First-principles data

formula; system; theory; average QTAIM atomic charge of Zn [e]; average QTAIM atomic charge of Hf [e]; average QTAIM atomic charge of Zr [e]; average QTAIM atomic charge of O [e]
antipolar Pbca phase of Hf0.5Zr0.5O2 with Zn substituted on 3.12% of the cation sites and 1.56% of the O sites vacant for charge compensation; epitaxially strained to the (111) plane of the polar phase at 0% biaxial strain, in its own lowest-energy orientation, single Zr16Hf15ZnO63 SQS; r²SCAN+rVV10; 1.38; 2.73; 2.69; -1.35